DFT results

Within GGA-PBE, HfSnO4 (space group Cmmm) (+0.5% uniaxial strain along [001]) is found to have a calculated E_g (direct) of 2.128 eV. Within PBE+D3(BJ), Na2SrSnO4 (space group #187) (-0.8% uniaxial strain along [0001]) is found to have a calculated E_g (direct) of 1.063 eV. Within PBE+D4, As2Se3 (space group #12) is found to have a calculated E_g (direct) of 0.614 eV. Measurements on As2Se3 (phase not stated) find a smallest direct gap of 2.2 eV (single crystal, optical absorption and photoconduction). Within HSE06@PBE, NaZnP (space group #129) (+3% uniaxial strain along [001]) is found to have a calculated E_g (direct) of 1.784 eV. SiSn (space group P63mc) (at 8 GPa) was studied in HSE06@PBE, where its calculated E_g (direct) equals 1.260 eV. Within GGA-PBEsol, Pb2TeS (space group #166) (on the lattice of In2TeS) (remark: doubtful: the gap is so narrow that the bands may be crossed or inverted) is found to have a calculated E_g (direct) of 0.075 eV. Pb2ZrTiO6 (space group Pmm2) was studied in GGA-PBE, where its calculated E_g (direct) equals 2.636 eV. cubic CsPbF3 (space group Pm-3m) (-1% biaxial strain in the (001) plane) was studied in r2SCAN meta-GGA, where its calculated E_g (direct) equals 2.974 eV. SnCrO5 (space group #6) (on the lattice of SnMoO5) was studied in GGA-PBE (remark: doubtful: the gap is so narrow that the bands may be crossed or inverted), where its calculated E_g (direct) equals 0.651 eV. In2GaP3 (space group P3m1) was studied in GGA-PBEsol, where its calculated E_g (direct) equals 0.535 eV. Within HSE06@PBE, GeSi5N8 (space group #6) is found to have a calculated E_g (direct) of 5.603 eV. HfZrSe4 (space group #115) was studied in PW91, where its calculated E_g (direct) equals 0.334 eV. Within AM05, 4H-ZnS (space group P63mc) (+1.6% biaxial strain in the (0001) plane) is found to have a calculated E_g (direct) of 2.339 eV. Experimentally, unstrained ZnS (4H, P63mc) has a band gap of 3.85 eV. Within GGA-PBE, WS2 (space group #194) (+1.2% uniaxial strain along [11-20]) is found to have a calculated E_g (direct) of 1.770 eV. In experiments on unstrained WS2 (P63/mmc), the smallest direct gap is 2.0 eV (300 K, A exciton transition energy, exciton binding not added). InGa3Al2As6 (space group #156) (+0.5% biaxial strain in the (11-20) plane) was studied in HSE06@PBE, where its calculated E_g (direct) equals 0.968 eV. In2GeSiO7 (space group #8) (+3% biaxial strain in the (001) plane, other dimensions held) was studied in GW (G0W0 from PBE), where its calculated E_g (direct) equals 3.657 eV.